Calculated properties

Compound, Symmetry, System, Method, Remark, Substitution energy [eV]
dihafnium sulfide (Hf2S), P63/mmc, "Ta-for-Hf substitution, 1/16 substitution", PBEsol, doubtful: it includes the strain energy of another functional's geometry, 0.83
NiAs-type magnesium monosulfide, P63/mmc, "Mn-for-Mg substitution, 1/18 substitution", PBEsol, -, 2.09
γ-gallium monoselenide, R3m, "S-for-Se substitution (site 2 of 2), 1/14 substitution", PET-OMAD-S+D3(BJ) (machine-learned potential), -, -0.41
Cu2ZnGeTe4, I-4, "Au substituting for Zn, 1 in 5", LDA, doubtful: it includes the strain energy of another functional's geometry, 0.77
Cd3ZnSe4, P-43m, "As substituting for Se, 1 in 16", PBEsol, -, 1.98
titanium(III) nitride (TiN), I4/mmm, "S-for-N substitution, -0.75% biaxial strain in the (001) plane, 1/16 doping", PBEsol, -, 3.49
Nb2CSn MAX phase, -, "P-for-C substitution, 1/8 substitution", PBEsol, -, 0.70
In4Te2SeS, P3m1, "P-for-S substitution, 1/4 substitution", PBE+D3(BJ), -, 1.56
Sc2InGaO6, R3, "Cd-for-Ga substitution, 1/4 substitution", PBEsol, -, 3.95
Ge2Si, Pmn21, "Sb substituting for Ge (next to 3 Ge and 1 Si), 1 in 16", optB88-vdW, doubtful: it includes the strain energy of another functional's geometry, 1.00
copper indium ditelluride (CuInTe2), I-42d, "Zn-for-In substitution, 1/8 substitution", MACE-MPA-0 (machine-learned potential), -, -0.06
HfZrTaSe6, -, "Bi-for-Se substitution (next to 2 Ta and 1 Zr) in a sheet, 1/18 substitution", r²SCAN, doubtful: it includes the strain energy of another functional's geometry, 2.32
periclase (magnesium monoxide), -, "F-for-O substitution, 1/16 substitution", SevenNet-0 (machine-learned potential), -, 1.63
SiSe2, C2/c, "Cl substituting for Se, 1 in 24", PET-OMat-S (machine-learned potential), doubtful: it includes the strain energy of another functional's geometry, 0.23
Hf2Si3C5, Cm, "V substituting for Hf (site 1 of 2), 1 in 6", AM05, doubtful: it includes the strain energy of another functional's geometry, 0.54
SnGe4C, P3m1, "In-for-Sn substitution, 1/4 substitution", PET-OMAD-S (machine-learned potential), -, 0.02